{"formula": "2H-tungsten disulfide", "case": "Cl_S–Ta_W center, 2H polytype, at the measured lattice, charge 0", "xc": "r²SCAN", "remark": "such values missed their lab check, which had only other elements", "initial-state S 2p core-level binding energy shift relative to the pristine crystal for an atom 2.5 Å from the defect center [eV]": -0.21, "initial-state chemical shift of the S 2p binding energy with respect to the defect-free host, averaged over 2 atoms located 2.6 Å from the center of the defect [eV]": -0.29, "initial-state chemical shift of the W 4f binding energy with respect to the defect-free host, averaged over 2 atoms located 2.6 Å from the center of the defect [eV]": 0.17, "initial-state ΔEB(S 2p) w.r.t. perfect crystal (avg. of 2 atoms at r = 3.4 Å from defect center, lower-valued of 2 site types at this r) [eV]": -0.28, "initial-state S 2p core-level binding energy shift relative to the pristine crystal for an atom 3.4 Å from the defect center (higher value of 2 inequivalent site types at that distance) [eV]": 0.04, "initial-state chemical shift of the W 4f binding energy with respect to the defect-free host, averaged over 2 atoms located 3.4 Å from the center of the defect [eV]": -0.08}